1. tetragonal Ir1 Ni1 Rh2 (P4mm, #99): r2SCAN electrons per atom (filled shells, Ni 3d) 8.7, band centre from the Fermi level (filled shells, Ni 3d) -2.04 eV, electrons per atom (filled shells, Rh 4d) 8.2, band centre from the Fermi level (filled shells, Rh 4d) -3.09 eV, electrons per atom (filled shells, Ir 5d) 7.9, band centre from the Fermi level (filled shells, Ir 5d) -3.74 eV
2. orthorhombic B3 Co1 Mo1 W2 (Cmcm, #63): r2SCAN electrons per atom (filled shells, W 5d) 4.9, band centre from the Fermi level (filled shells, W 5d) -3.95 eV, electrons per atom (filled shells, Mo 4d) 5.2, band centre from the Fermi level (filled shells, Mo 4d) -3.87 eV, electrons per atom (filled shells, Co 3d) 7.9, band centre from the Fermi level (filled shells, Co 3d) -2.44 eV
3. monoclinic Fe4 La2 Sb5 (Cm, #8): r2SCAN electrons per atom (filled shells, La 5d) 2.2, band centre from the Fermi level (filled shells, La 5d) -2.66 eV, electrons per atom (filled shells, La 4f) 0.2, band centre from the Fermi level (filled shells, La 4f) -1.69 eV, electrons per atom (filled shells, Fe 3d) 6.8, band centre from the Fermi level (filled shells, Fe 3d) -2.84 eV
4. cubic Ag1 Ga12 La4 (Im3̄m, #229): r2SCAN electrons per atom (filled shells, La 5d) 2.4, band centre from the Fermi level (filled shells, La 5d) -2.47 eV, electrons per atom (filled shells, La 4f) 0.2, band centre from the Fermi level (filled shells, La 4f) -1.41 eV, electrons per atom (filled shells, Ag 4d) 9.7, band centre from the Fermi level (filled shells, Ag 4d) -5.11 eV